Calculated properties

* stannite Cu2ZnSiTe4 in I-42m, temperature: 300, mass of: Cu, mass: 107.9: Boltzmann equation in r²SCAN, with Cu's mass set to 107.9 coherence fraction κC/(κP + κC) at room temperature from r2SCAN BTE calculations with one element's mass modified 1.28 %, four-phonon contribution to the total scattering rate of heat-carrying phonons at room temperature with one element's mass modified (BTE, r2SCAN) 11.4 %, mean free path above which phonons carry half of the heat at room temperature (Boltzmann transport equation, r²SCAN, altered mass for one element) 158.3 nm, lattice thermal conductivity along the a axis at room temperature from the Boltzmann transport equation in r2SCAN with the atomic mass of one element changed 6.21 W m⁻¹ K⁻¹, κL along b at room temperature (r2SCAN, phonon BTE, modified mass for one element) 6.21 W m⁻¹ K⁻¹, lattice thermal conductivity along the c axis at room temperature (BTE, r2SCAN, one element's mass modified) 4.75 W m⁻¹ K⁻¹
* WTaNaKO6 in P4/mmm: r²SCAN bulk modulus 219 GPa
* CaGeO3 in I41/a: r²SCAN crystallographic density Dx 4.41 g/cm3, energy relative to competing phases -9 meV/atom, cohesive energy 5.43 eV atom⁻¹; vs experiment: density 4.44 g/cm³ (garnet)
* KBeSb in P63/mmc: HSE06 with spin-orbit coupling conduction-band density of states mass md* on the n-type side 1.37 mₑ, calculated minimum direct gap minus fundamental gap 0.38 eV
* Ti2Nb2W2Zn in I4/mmm: r²SCAN rigidity modulus 50 GPa, Young modulus 138 GPa
* BiY3Sb2 in Immm: r²SCAN crystallographic density Dx 6.53 g/cm3, energy relative to competing phases 2 meV/atom, cohesive energy 4.60 eV atom⁻¹, DOS at EF 0.11 per eV per atom
* rutile HfO2: r²SCAN, Reuss's bound at 300 K bulk modulus (Reuss bound) at room temperature calculated with r²SCAN 219.1 GPa; vs experiment: HfO2 (PbCl2 type, Pnma): bulk modulus 340 GPa
* TiBe2Ba2O6 in R-3m: r²SCAN ΔHf -3.11 eV atom⁻¹